Simulation summary

tetragonal MoRh5Ga4 [P4/mmm] was studied in r²SCAN, where its Mo 4d PDOS at E_F (states/eV/Mo atom) equals 0.85, its Rh 4d PDOS at E_F (states/eV/Rh atom) equals 0.50, its Ga 4s PDOS at E_F (states/eV/Ga atom) equals 0.043 and its Ga 4p PDOS at E_F (states/eV/Ga atom) equals 0.14.

monoclinic Cu3Au2Al2 [C2/m] was studied in r²SCAN, where its Cu 3d PDOS at E_F (states/eV/Cu atom) equals 0.099, its Au 5d PDOS at E_F (states/eV/Au atom) equals 0.083 and its Al 3p PDOS at E_F (states/eV/Al atom) equals 0.34.

tetragonal Mg3Pd12Bi [P4/mmm] was studied in r²SCAN, where its Pd 4d PDOS at E_F (states/eV/Pd atom) equals 0.76, its Bi 6s PDOS at E_F (states/eV/Bi atom) equals 0.019 and its Bi 6p PDOS at E_F (states/eV/Bi atom) equals 0.25.

monoclinic Ca3Ag3In [C2/m] was studied in r²SCAN, where its Ca 3d PDOS at E_F (states/eV/Ca atom) equals 0.49, its Ag 4d PDOS at E_F (states/eV/Ag atom) equals 0.039, its In 5s PDOS at E_F (states/eV/In atom) equals 0.062 and its In 5p PDOS at E_F (states/eV/In atom) equals 0.96.

LiMg3Rh2 [P-3m1] was studied in r²SCAN, where its Rh 4d PDOS at E_F (states/eV/Rh atom) equals 0.38.

orthorhombic Ti6CuGa5 [Cmmm] was studied in r²SCAN, where its Ti 3d PDOS at E_F (states/eV/Ti atom) equals 0.99, its Cu 3d PDOS at E_F (states/eV/Cu atom) equals 0.16, its Ga 4s PDOS at E_F (states/eV/Ga atom) equals 0.009 and its Ga 4p PDOS at E_F (states/eV/Ga atom) equals 0.19.

hexagonal Ce5Ru19P12 [P-62m] was studied in r²SCAN, where its Ce 5d PDOS at E_F (states/eV/Ce atom) equals 0.42, its Ce 4f PDOS at E_F (states/eV/Ce atom) equals 1.25, its Ru 4d PDOS at E_F (states/eV/Ru atom) equals 0.44 and its P 3p PDOS at E_F (states/eV/P atom) equals 0.15.

monoclinic Mg4CuGa [C2/c] was studied in r²SCAN, where its Cu 3d PDOS at E_F (states/eV/Cu atom) equals 0.061, its Ga 4s PDOS at E_F (states/eV/Ga atom) equals 0.071 and its Ga 4p PDOS at E_F (states/eV/Ga atom) equals 0.56.